pristine titanium (0001) substrate, surface Ti atom (bonded to 12 Ti; 2.2 Å below the surface's top heavy atom; one of 16 alike)
functional: RPBE ΔSCF on r2SCAN+rVV10 geometries
remark: its lab check passed, but had no case like this
Fermi-referenced Ti 2p3/2 XPS binding energy calibrated to a single measured peak: 453.69 eV
Ti 2p3/2 binding energy shift relative to the substrate peak: -0.05 eV

bare anatase TiO2(101), surface Ti atom (bonded to 5 O, and to Cl of the adsorbate; 0.5 Å below the adsorbate-free surface's top heavy atom; one of 3 alike) beside the adsorbed product of the step HfCl3* → HfCl2* + Cl* (earlier: HfCl4 dissociates at its bond to Cl), coverage 0.86 per nm²
functional: r2SCAN ΔSCF on r2SCAN+rVV10 geometries
remark: its lab check passed, but had no case like this; its calibration, in a metal, may not carry over; the product may have lower forms; less sure for a transition metal in a compound
Ti 2p3/2 binding energy (referenced to the vacuum level of the adsorbate-free surface, calibrated to one measured line): 463.13 eV

a-HfO$_2$ between two TiN(001) contacts (5.2 extra O/nm²), mean line of the regular Ti atoms inside the electrode in a stack
functional: PBEsol ΔSCF on r2SCAN geometries
remark: one small model of the interface; the stack has a lower, rebuilt form
XPS binding energy of Ti 2p3/2 with respect to the Fermi level, calibrated to a single experimental line: 455.51 eV

pristine (001) facet of C54-type TiSi$_2$, surface Ti atom (bonded to 7 Si, and to F of the adsorbate; level with the adsorbate-free surface's top heavy atom; one of 2 alike) beside reacted octafluorocyclobutane (split into F (on Ti), C4F5 (on Ti) and 2 × F (on Si and Ti)), coverage = 0.64/nm2
functional: PBEsol ΔSCF on r2SCAN+rVV10 geometries
remark: its lab check passed, but had no case like this; the thin slab distorts; the surface is metastable, as it has a lower form; its calibration, in a metal, may not carry over; other products may be lower
Fermi-referenced Ti 2p3/2 XPS binding energy calibrated to a single measured peak: 454.01 eV

TiN(111), with a full layer of F in the places of the next N
functional: RPBE ΔSCF on r2SCAN+rVV10 geometries
remark: its lab check passed, but had no case like this; an idealized termination; its calibration, in a metal, may not carry over
Fermi-referenced Ti 2p3/2 binding energy of the interior line in the bulk, calibrated using one measured line: 454.75 eV

amorphous Ta2O5 between TiN(001) electrodes, Ti atom (bonded to 5 N at 2.02 to 2.22 Å; in the electrode's outer plane) in a stack
functional: LAK ΔSCF on r2SCAN geometries
remark: atoms' shifts narrowly missed their lab check; one small model of the interface
XPS binding energy of Ti 2p3/2 with respect to the Fermi level, calibrated to a single experimental line: 455.05 eV
Ti 2p chemical shift from the mean binding energy in the electrode interior: 0.06 eV

non-crystalline HfO$_2$ confined between the (001) faces of two Ti$_3$AlC electrodes, Ti atom (bonded to 1 O at 1.99 Å, 1 C at 2.10 Å and 3 Al at 2.75 to 3.11 Å; in the electrode's outer plane) in a stack
functional: PBEsol ΔSCF on r2SCAN geometries
remark: atoms' shifts narrowly missed their lab check; one small model of the interface; the stack's own moments are left out
XPS binding energy of Ti 2p3/2 with respect to the Fermi level, calibrated to a single experimental line: 455.10 eV
Ti 2p chemical shift from the mean binding energy in the electrode interior: 0.48 eV
Ti 2p core-level shift in the initial-state approximation, referenced to the mean line inside the electrode: 0.68 eV
final-state effect on the titanium 2p binding energy relative to the average inside the electrode: -0.20 eV

orthorhombic Hf0.5Zr0.5O2 between TiN(111) electrodes with 5.6 more O per nm², Ti atom (bonded to 3 N at 2.08 to 2.12 Å, 1 H at 2.14 Å and 3 O at 2.20 to 2.44 Å; bonded to the added H; in the electrode's outer plane that the polarization points away from) at interstitial H (2.2 Å into the orthorhombic Hf0.5Zr0.5O2 from the electrode's outer plane that the polarization points away from) in a stack
functional: PBEsol ΔSCF on r2SCAN geometries
remark: atoms' shifts narrowly missed their lab check; one small model of the interface; the oxide has a head-to-head domain wall
XPS binding energy of Ti 2p3/2 with respect to the Fermi level, calibrated to a single experimental line: 455.63 eV
Ti 2p BE shift vs. the mean BE inside the defect-free electrode: 0.03 eV
titanium 2p chemical shift excluding final-state screening, referred to the average photoemission line inside the electrode when the defect is not present: 0.29 eV
core-hole relaxation part of the Ti 2p chemical shift with respect to the average line inside the electrode in the pristine structure: -0.26 eV

a-SiO$_2$ between two TiN(001) contacts (1.7 extra O/nm²), Ti atom (bonded to 1 O at 1.78 Å and 5 N at 2.08 to 2.38 Å; bonded to the added O; 0.3 Å outside the electrode's outer plane) at interstitial O (2.0 Å into the amorphous SiO2 from the electrode's outer plane) in a stack
functional: r2SCAN ΔSCF
remark: atoms' shifts narrowly missed their lab check; one small model of the interface
XPS binding energy of Ti 2p3/2 with respect to the Fermi level, calibrated to a single experimental line: 456.04 eV
Ti 2p BE shift vs. the mean BE inside the defect-free electrode: 0.95 eV

RuAl(110) (clean surface), Ti atom (in I3Ti; bonded to 3 I, and to 2 Ru and 2 Al of the surface) of reacted TiI4 (split into I3Ti (on Al and Ru) and I (on Al and Ru)), coverage = 1.00/nm2
functional: PBEsol ΔSCF on r2SCAN+rVV10 geometries
remark: its lab check passed, but had no case like this; its calibration, in a metal, may not carry over; other products may be lower; less sure for a transition metal in a compound
Fermi-referenced Ti 2p3/2 XPS binding energy calibrated to a single measured peak: 454.49 eV

bare Ru(0001), Ti atom (bonded to 4 Cl, and to Ru of the surface) of intact adsorbed TiCl4, coverage 0.99 per nm²
functional: r2SCAN ΔSCF on r2SCAN+rVV10 geometries
remark: its lab check passed, but had no case like this; its calibration, in a metal, may not carry over; less sure for a transition metal in a compound
Fermi-referenced Ti 2p3/2 XPS binding energy calibrated to a single measured peak: 454.61 eV

pristine molybdenum (110) substrate, Ti atom (in ClTi; bonded to Cl, and to 4 Mo of the surface) of the adsorbed product of the step TiCl2* → TiCl* + Cl* (earlier: TiCl4 dissociates at its bond to Cl, then the fragment gives Cl to the face), coverage = 0.89/nm2
functional: PBEsol ΔSCF on r2SCAN+rVV10 geometries
remark: its lab check passed, but had no case like this; its calibration, in a metal, may not carry over; the product may have lower forms; less sure for a transition metal in a compound
Fermi-referenced Ti 2p3/2 XPS binding energy calibrated to a single measured peak: 453.87 eV

monoclinic ZrO2(010) between TiN(001) electrodes with 5.5 more O per nm², Ti atom (bonded to 1 O at 1.76 Å and 5 N at 2.04 to 2.31 Å; bonded to the added O; in the electrode's outer plane) at interstitial O (1.8 Å into the monoclinic ZrO2(010) from the electrode's outer plane) in a stack
functional: r2SCAN ΔSCF
remark: atoms' shifts narrowly missed their lab check; one small model of the interface; includes a wider rearrangement of the stack
XPS binding energy of Ti 2p3/2 with respect to the Fermi level, calibrated to a single experimental line: 455.87 eV
Ti 2p BE shift vs. the mean BE inside the defect-free electrode: 0.82 eV

amorphous Al2O3 with 7.2 F per nm², Ti atom (bonded to 4 Cl, and to O of the surface) of intact adsorbed TiCl4, coverage 0.90 per nm²
functional: HSE06 ΔSCF on r2SCAN+rVV10 geometries
remark: its lab check passed, but had no case like this; one small patch, and a learned potential made the glass; the surface is metastable, as it has a lower form; partly dissociated, with a bond stretched by over 18%; its calibration, in a metal, may not carry over; a bond of the surface opens; less sure, as electrons probably drifted into a level that the hole pulls down; less sure for a transition metal in a compound
Ti 2p3/2 binding energy (referenced to the vacuum level of the adsorbate-free surface, calibrated to one measured line): 464.34 eV

bare CoSi2(111), ending in a Si-Co-Si trilayer, Ti atom (bonded to 4 F, and to Co of the surface) of intact adsorbed TiF4, coverage 0.91 per nm²
functional: RPBE ΔSCF on r2SCAN+rVV10 geometries
remark: its lab check passed, but had no case like this; its calibration, in a metal, may not carry over; less sure for a transition metal in a compound
Fermi-referenced Ti 2p3/2 XPS binding energy calibrated to a single measured peak: 455.86 eV

amorphous Al2O3 between TiN(001) electrodes with 5.2 more O per nm², Ti atom (bonded to 1 O at 1.90 Å and 6 N at 2.10 to 2.35 Å; bonded to the added O; 4.3 Å into the electrode from the electrode's outer plane) at interstitial O (3.2 Å into the electrode from the electrode's outer plane) in a stack
functional: PBEsol ΔSCF on r2SCAN geometries
remark: atoms' shifts narrowly missed their lab check; one small model of the interface; the stack has a lower, rebuilt form
XPS binding energy of Ti 2p3/2 with respect to the Fermi level, calibrated to a single experimental line: 455.78 eV
Ti 2p BE shift vs. the mean BE inside the defect-free electrode: 0.29 eV
titanium 2p chemical shift excluding final-state screening, referred to the average photoemission line inside the electrode when the defect is not present: 0.25 eV
core-hole relaxation part of the Ti 2p chemical shift with respect to the average line inside the electrode in the pristine structure: 0.04 eV

gaseous tetrakis(ethylmethylamido)titanium (Ti(NEtMe)4), Ti atom (bonded to 4 N), molecule in vacuo
functional: HSE06 ΔSCF on r2SCAN+rVV10 geometries
remark: its calibration, in a metal, may not carry over; less sure for a transition metal in a compound
Ti 2p3/2 core ionization energy (vacuum-level reference, calibrated using one measured peak): 460.46 eV